## Ta5W4Mo (space group P4/mmm), (101) surface, 12.6 Å film
rev-vdW-DF2 results
remark: doubtful: it includes the strain energy of another functional's geometry
surface energy: 3.74 J m⁻²

## FeCo4 (space group #166), (0001) facet, 4.0-Å-thick slab
BEEF-vdW results
remark: doubtful: it includes the strain energy of another functional's geometry
surface energy: 2.57 J m⁻²

## Ru4RhAl5 (space group P4/mmm), (101) surface, 8.7 Å film
GGA-PBEsol results
surface energy: 2.86 J m⁻²

## IrCoGe2 (space group #225), (110) facet, 8.5-Å-thick slab
SCAN+rVV10 results
remark: doubtful: it includes the strain energy of another functional's geometry
surface energy: 1.15 J m⁻²

## MgAu4Zn2Al (space group #166), (10-10) facet, 3.9-Å-thick slab
r²SCAN results
surface energy: 0.98 J m⁻²

## Na2ThAs2 (space group #164), (10-11) facet, 17.2-Å-thick slab
MACE-MPA-0 (machine-learned potential) results
surface energy: 1.06 J m⁻²

## Ta2WMo3N4 (space group #99), (110) facet, 4.2-Å-thick slab
r²SCAN results
surface energy: 2.19 J m⁻²

## IrRh2Pt (space group #123), (110) facet, 7.6-Å-thick slab
HSE results
remark: doubtful: it includes the strain energy of another functional's geometry
surface energy: 2.78 J m⁻²